Simulation summary

Sr2Cu2Si (C2/c)
functional: r2SCAN
mean Bader basin volume (Sr): 20.3 Å³
mean Bader basin volume (Cu): 22.3 Å³
mean Bader basin volume (Si): 28.6 Å³

Mn4CrS8 (R-3m, No. 166)
functional: r2SCAN
remark: metallic, and in good metals electrons carry most of the heat
bulk over shear modulus: 1.56
longitudinal sound speed: 5.50 km/s
transverse sound speed: 3.24 km/s
mean sound speed: 3.59 km/s
Debye temperature: 405 K
minimum lattice thermal conductivity: 0.96 W/(m K)

K2AuPuO6 (I4/mmm, No. 139)
functional: r2SCAN
sizes of spin moments (with spin-orbit coupling, Pu): 0.92 μB

ZnBeF4 (zinc tetrafluoroberyllate) (I-4, No. 82)
functional: r2SCAN
mean Bader charge (Zn): 1.52 e
mean Bader charge (Be): 1.78 e
mean Bader charge (F): -0.83 e

Sc8IrCu2 (C2/m, No. 12)
functional: r2SCAN
states at the Fermi level: 0.41 per eV per atom

Ca2RhZn2 (Immm, No. 71)
functional: r2SCAN
resistivity times mean free path along worst axis: 24.7 ×10⁻¹⁶ Ω m²

Ca3Ga2Si (Pnma, No. 62)
functional: r2SCAN
states at the Fermi level: 0.61 per eV per atom

NiCuGa (Cm, No. 8)
functional: r2SCAN
permittivity at 633 nm (ε1): -4.8
permittivity at 633 nm (ε2): 11

Sc2MgPd2Zn2 (C2/m, No. 12)
functional: r2SCAN
absorption of a small sphere in water (400 to 700 nm): 24 μm²/μm³
absorption of a small sphere in water (700 to 1350 nm): 5.1 μm²/μm³

BaRhIrGa2 (I-4m2, No. 119), Mössbauer signal from 193Ir nuclei
functional: r2SCAN
isomer shift against Ir metal (Ir): -0.08 mm/s

NiSi64 (R-3m, No. 166)
functional: HSE06
calculated band gap: 0.89 eV

RbCoUN3 (P21/m)
functional: r2SCAN
hole mass (along b): 1.7 m_e
hole mass (at 8° from [101]): 2.8 m_e
hole mass (at 10° from [10−1]): 9.6 m_e